We ran r2SCAN+rVV10 on the reaction Mg-O + HF → Mg-F + H-O of one molecule with one Mg-O bond in amorphous MgSiO3 (at one 3.05 Å bond picked as typical, with the attacked Mg bonded to 5 O, and the leaving O to 2 Si at angles of 77° and 149° to the bond, in the product) (remark: a learned potential made the glass; other bonds change too; the attacked bond doesn't fully break) and found that its Bader charge on Mg at the site of attack is 1.72 e, its Bader charge q(O) of the leaving atom is -1.54 e, its Bader charge of the molecule-derived F is -0.88 e and its transferred-H Bader charge is 0.69 e.

When the reaction Mg-O + H2O → Mg-OH + H-O of one molecule with one Mg-O bond in amorphous MgAl2O4 (at one 2.08 Å bond picked as typical, with the attacked Mg bonded to 5 O, and the leaving O to 1 Al and 3 Mg at angles of 89°, 109° and 128° to the bond, in the product) is calculated with r2SCAN+rVV10 (remark: a learned potential made the glass; other bonds change too), the Bader charge on Mg at the site of attack is 1.68 e, the Bader charge q(O) of the leaving atom is -1.49 e, the Bader charge of the molecule-derived O is -1.45 e and the transferred-H Bader charge is 0.63 e.